Computed values

| formula | symmetry | functional | remark | S-wave velocity of the polycrystalline material [km s⁻¹] | θD from the mean sound velocity [K] |
|---|---|---|---|---|---|
| ZnCdMgO₃ | P2₁/m, No. 11 | PBEsol | - | 3.026 | 458.8 |
| Cs2Be2BrCl5 | Cm | PBEsol | - | 1.300 | 141.1 |
| InBiF₄ | C2/c, No. 15 | PBEsol | - | 1.395 | 168.7 |
| Mg3CoMn6O16 | P3m1 | SevenNet-l3i5 (machine-learned potential) | not the ground state | 3.537 | 535.5 |
| Ca₃Sr₂BaAs₆ | R32, No. 155 | BEEF-vdW | - | 2.462 | 259.9 |
| RhMnF₆ | R-3, No. 148 | PBEsol | not the ground state | 1.630 | 237.1 |
| NbTaAsP | Cm, No. 8 | PBEsol | - | 3.321 | 433.9 |
| NbInTlNaTe₄ | I222, No. 23 | PBEsol | - | 0.914 | 96.59 |
| AlInS₂ | C2/c, No. 15 | PBEsol | - | 1.751 | 203.7 |
| Y2Co2SiGe | Imma | PET-OMat-S (machine-learned potential) | - | 2.926 | 369.9 |
| Ba₆Se₃TeS₂ | C2/m, No. 12 | PBEsol | - | 2.137 | 216.1 |
| SiSeS | I2₁2₁2₁, No. 24 | PBEsol | - | 2.305 | 264.7 |
| Ni₂NbTa₃ | Fmm2, No. 42 | MACE-MPA-0 (machine-learned potential) | - | 2.100 | 281.1 |
| Al₃In₃Sb₂As₄ | P3m1, No. 156 | HSE06 | - | 2.603 | 284.7 |
| Ga₄P₂AsSb | Pmm2, No. 25 | PBEsol | - | 2.971 | 346.7 |
| GaB2N2P | I-4m2 | PBEsol | - | 6.143 | 951.4 |